PdNiCo (C2/m) was studied in r2SCAN, where its single-crystal elastic constant C11 equals 274 GPa, its single-crystal elastic constant C12 equals 146 GPa, its single-crystal elastic constant C13 equals 171 GPa, its single-crystal elastic constant C22 equals 365 GPa, its single-crystal elastic constant C23 equals 107 GPa and its single-crystal elastic constant C33 equals 324 GPa. LiMgPdSn (F-43m) was studied in r2SCAN, where its Drude plasma frequency equals 6.60 eV, its Fermi velocity vF (rms) equals 10.4 ×10⁵ m/s and its product of electrical resistivity ρ and carrier mean free path λ equals 12.0 ×10⁻¹⁶ Ω m². Within r2SCAN, BaCu(SO4)2 (P-1) is found to have a B0 of 56 GPa. Within r2SCAN+U+rVV10, MnTiF₆·6H₂O (R-3) is found to have a volume scaling exponent of the magnetic moment of 0.00 and a modulus of hydrostatic compression of 7.8 GPa.